DFT results

Formula, System, Theory, Remark, Result
"Br-covered Al(111) at a coverage of 4.8 Br atoms/nm², starting from the clean surface", lateral cell area of 0.83 nm², r2SCAN+rVV10, "a rebuilt layer, which a real surface needn't reach; from a provisional projection", "⟨ICOHP⟩ of Br–Al bonds, added Br bound to 2 Al -3.73 eV; ICOBI bond index of the Br–Al bonds, averaged over added Br with Al coordination number 2 0.53"
rearranged configuration of the OH-covered amorphous Al2O3 surface after exchange of 1.8 OH groups per nm² for Br, lateral cell area of 1.11 nm², r2SCAN+rVV10, "a rebuilt layer, which a real surface needn't reach; from a provisional projection; one patch of a glass that a learned potential made", "⟨ICOHP⟩ of Br–Al bonds, added Br bound to 1 Al -6.43 eV; ICOBI bond index of the Br–Al bonds, averaged over added Br with Al coordination number 1 0.81"